* fergusonite lanthanum niobate, La-site Ca, on 1 of 4 sublattice sites: GGA-PBEsol (remark: doubtful: the moment doesn't fit the electron count, so bands are partly filled on this k-mesh) net spin magnetisation per cell 0.759 Bohr magnetons, largest single-site spin moment (m_max) 0.069 Bohr magnetons
* Sc₂VO₅ (I-4, No. 82), vanadium-site Al (4-fold site), on 1 of 5 sublattice sites: r²SCAN+rVV10 net spin magnetisation per cell 3 Bohr magnetons, largest single-site spin moment (m_max) 0.637 Bohr magnetons
* AlSb (F-43m), Br substituting for Sb, 1 in 16: DFT-LDA (remark: doubtful: the moment doesn't fit the electron count, so bands are partly filled on this k-mesh) net spin magnetisation per cell 0.996 Bohr magnetons, largest single-site spin moment (m_max) 0.125 Bohr magnetons
* HgZn₇S₄Te₄ (P3m1, No. 156), neutral vacancy on the Zn sublattice (site 4 of 7), 48 atoms/cell: r²SCAN+D3(BJ)-ATM (remark: doubtful) net spin magnetisation per cell 0.342 Bohr magnetons, largest single-site spin moment (m_max) 0.034 Bohr magnetons
* K₃TeH (Pm-3m, No. 221), neutral vacancy on the K sublattice, 40 atoms/cell: r²SCAN net spin magnetisation per cell 1 Bohr magnetons, largest single-site spin moment (m_max) 0.111 Bohr magnetons
* Al₂O₃ (aluminium oxide) (Pbcn, No. 60), Al-site Sn, on 1 of 16 sublattice sites: DFT-LDA net spin magnetisation per cell 0.902 Bohr magnetons, largest single-site spin moment (m_max) 0.336 Bohr magnetons
* Sc₂CrSbO₈ (Cmmm, No. 65), neutral Li at an interstitial site, 24 atoms/cell: DFT-LDA net spin magnetisation per cell 3 Bohr magnetons, largest single-site spin moment (m_max) 1.446 Bohr magnetons
* Mg₂GaSbN₄ (Pmn2₁, No. 31), Ga-site Hg, on 1 of 4 sublattice sites: GGA-PBEsol net spin magnetisation per cell 0.999 Bohr magnetons, largest single-site spin moment (m_max) 0.243 Bohr magnetons
* Ti₄AgCu₃Al₄ (Amm2, No. 38), neutral Al antisite on the Ti site (next to 1 Ag, 5 Al, 6 Cu and 4 Ti), 36 atoms/cell: r²SCAN (remark: doubtful) net spin magnetisation per cell 13.65 Bohr magnetons
* trigonal Se (P3121), Mn substituting for Se, 3.7% Mn: rVV10 (remark: doubtful: the moment doesn't fit the electron count, so bands are partly filled on this k-mesh) net spin magnetisation per cell 3.22 Bohr magnetons, largest single-site spin moment (m_max) 3.074 Bohr magnetons
* ZnSiO₃ (zinc metasilicate) (Ibam, No. 72), Zn-site Cu, on 1 of 8 sublattice sites: revTPSS net spin magnetisation per cell 1 Bohr magnetons, largest single-site spin moment (m_max) 0.672 Bohr magnetons
* NaCl (table salt) (Immm, No. 71), Cl-site Te, +0.75% biaxial strain in the (110) plane, 1/16 doping: GGA-PBEsol net spin magnetisation per cell 0.996 Bohr magnetons, largest single-site spin moment (m_max) 0.418 Bohr magnetons